compound; case; method; remark; result
Si3Ge (P-4m2) with a substitutional Bi concentration of 7.5×10²⁰/cm³ (6.25% of Ge lattice sites); ordered alloy, periodic array of neutral dopants, at the undoped r2SCAN lattice, no spin-orbit coupling; HSE06 on r2SCAN geometries; "not checked against measurements; the sampled k-points may miss some valleys"; electron Fermi energy (EF − Ec) with the donors replaced by host atoms and their electrons compensated by jellium 0.409 eV
InP (space group F-43m) doped with 7.3×10²⁰ cm⁻³ Si occupying 3.7% of the In sublattice; periodic array of neutral dopants, at the undoped r2SCAN+rVV10 lattice, no spin-orbit coupling; TASK on r2SCAN geometries; not checked against measurements; "rigid-band Fermi level above the CBM of the pristine host at the same electron density 0.762 eV; electronic density of states at EF from the undoped band structure, rigidly filled with the same number of conduction electrons 4.3e+21 per eV per cm³"
tin-doped P6₃mc GaN with 2.08% substitution on the gallium sublattice (9.2×10²⁰ dopant atoms/cm³); periodic array of neutral dopants, at the undoped r2SCAN lattice, no spin-orbit coupling; r2SCAN; not checked against measurements; "rigid-band Fermi level above the CBM of the pristine host at the same electron density 1.173 eV; electronic density of states at EF from the undoped band structure, rigidly filled with the same number of conduction electrons 1.7e+21 per eV per cm³"
InGaZnO4 (R3m) containing 3.1×10²¹ cm⁻³ of Sc_Zn defects (25% of Zn sites); crystal with Ga and Zn in separate layers, periodic array of neutral dopants, at the undoped r2SCAN lattice, no spin-orbit coupling; r2SCAN; not checked against measurements; electron Fermi energy (EF − Ec) with the donors replaced by host atoms and their electrons compensated by jellium 1.997 eV